Simulation summary

HSE06 predicts that MoNbSi in P-62m has a heat of formation of -0.65 eV per atom.
PBEsol gives BaY3 in P4/mmm a heat of formation of 0.14 eV per atom.
HSE06 gives BaPb2SnTe4 in P4/mmm a heat of formation of -0.77 eV per atom.
HSE06 predicts that Ga3Co2Nb3 in P-62m has a heat of formation of -0.28 eV per atom.
r2SCAN predicts that RuGa2Al6 in P-62m has a heat of formation of -0.21 eV per atom.
HSE06 gives NbW4Ta2 in R-3m (remark: doubtful: it includes the strain energy of another functional's geometry) a heat of formation of -0.06 eV per atom.
r2SCAN gives Ni2CaSiAs in I4mm a heat of formation of -0.72 eV per atom.
rev-vdW-DF2 gives Sn3GeS2Se6 in Pm a heat of formation of -0.29 eV per atom.
HSE06 predicts that ordered Mg0.5Cd0.5SnSb0.5As1.5 in Cm (remark: doubtful: it includes the strain energy of another functional's geometry) has a heat of formation of -0.23 eV per atom.
PET-MAD-S 1.6 (machine-learned potential) predicts that ordered RuGe0.2Si0.8 in P4/mmm has a heat of formation of -0.57 eV per atom.
When Cu3N (Pm-3m) is measured, the formation enthalpy is 75 kJ/mol (298 K). RPA@r2SCAN predicts that Cu3N in Pm-3m has a heat of formation of 0.25 eV per atom.
LDA predicts that Hg6BeS2Se5 in R3m (remark: doubtful: it includes the strain energy of another functional's geometry) has a heat of formation of -0.23 eV per atom.